Simulation summary

Q: What does DFT-r2SCAN give for a (111)-oriented surface of LiAs₃O₈ in P2₁/c?
A: The surface energy is 0.9 J/m².

Q: What does r2SCAN+U give for KCa₆O₆(O₂) in P4/nmm?
A: The mean surface energy of the equilibrium shape is 0.27 J/m², the share of the equilibrium shape on its main form of face is 66 %, the flatness of the equilibrium shape is 3.96, the elongation of the equilibrium shape is 1, the sphericity of the equilibrium shape is 0.65 and the formation energy of a 5 nm particle is -2.739 eV per atom.